Calculated properties

Calculations on NbInC$_{2}$ [P6$_{3}$mc] with PBEsol+SOC yield a mean electron mass of 0.47 electron masses.